Computed values

trigonal CaO2H2 (0001) on an orthorhombic SrGd2O4 (100) substrate was studied in r2SCAN+rVV10 with HSE06 band edges (remark: 4f levels left out), where its E_v(film) - E_v(substrate) equals -0.811 eV and its E_c(film) - E_c(substrate) equals 0.244 eV.
the hexagonal YGa2 (0001)/hexagonal aluminum nitride (0001)A interface, coincidence cell 3 was studied in r2SCAN+rVV10, where its shortest interfacial contact distance equals 2.21 Å and its interfacial dipole equals -1.49 eV.
Within DFT (r2SCAN), In on amorphous HfSiO4 (remark: a learned potential made the glass; this method failed a lab check: effective work function on HfO₂) is found to have a Φ_m,eff of 4.24 eV.
Cmce BaB2Se6(001) on P4mm BaTiO3(110) was studied in r2SCAN+rVV10, where its ideal work of separation (W_sep) equals 0.678 J m⁻², its shortest interfacial contact distance equals 2.55 Å and its interfacial dipole equals 0.896 eV.
the cubic barium fluoride (111)/zinc-blende aluminum antimonide (111)A interface, coincidence cell 3 was studied in r2SCAN+rVV10, where its ideal work of separation (W_sep) equals 1.05 J m⁻², its shortest interfacial contact distance equals 1.84 Å and its interfacial dipole equals -1.36 eV.
the L21 Co2FeAl (100)/PbFCl-type lanthanum fluorosulfide (001) interface was studied in r2SCAN+rVV10 (remark: this method failed a lab check: work of separation), where its ideal work of separation (W_sep) equals 2.63 J m⁻².
Within r2SCAN+rVV10, the hexagonal boron nitride (0001)/antifluorite lithium oxide (111) interface is found to have an ideal work of separation (W_sep) of 0.314 J m⁻², a shortest interfacial contact distance of 2.64 Å and an interfacial dipole of -0.146 eV.
a-Lu0.6P0.4O1.9/4H-SiC was studied in dielectric-dependent PBE0 (remark: a learned potential made the glass), where its calculated electronic band gap of the insulating layer equals 7.53 eV.
the hexagonal PtSn (10-10)/cubic zinc sulfide (100) interface was studied in r2SCAN+rVV10, where its shortest interfacial contact distance equals 2.55 Å and its interfacial dipole equals 0.00273 eV.
the rock-salt magnesium oxide (100)/rhombohedral LiRhO2 (0001) interface, coincidence cell 2 was studied in r2SCAN+rVV10, where its ideal work of separation (W_sep) equals 0.893 J m⁻², its shortest interfacial contact distance equals 1.82 Å and its interfacial dipole equals 0.799 eV.
hexagonal W6RuC7 (space group P6_3/mmc) was studied in DFT (r2SCAN), where its largest atomic magnetic moment equals 0.11 μ_B, its μ_0M_s equals 0.01 T and its absolute DOS spin polarization at E_F equals 3 %.
the tetragonal chromium dioxide (100)/titanium disilicide (010) [Cmcm] interface, coincidence cell 4 was studied in r2SCAN+rVV10, where its ideal work of separation (W_sep) equals 3.29 J m⁻², its shortest interfacial contact distance equals 1.79 Å and its contact potential difference equals 2.63 eV.